DFT results

When Pd(001)/Ga₂O₃(100) (β-gallia type) is calculated with r2SCAN+rVV10 (remark: this method failed a lab check: a work of adhesion's change between two substrates), the interfacial cleavage energy is 1.04 J/m^2, the metal–substrate work of adhesion Wa (not exceeding 2σ_metal) is 1.04 J/m^2 and the equilibrium contact angle is 120 degrees.

When a cubic RbI(100)/anti-bixbyite Mg₃P₂(100) junction is calculated with r2SCAN+rVV10, the work of separation (WoS) is 0.38 J/m^2, the closest atomic contact across the interface is 2.69 Å and the interface dipole Δ is -0.04 eV.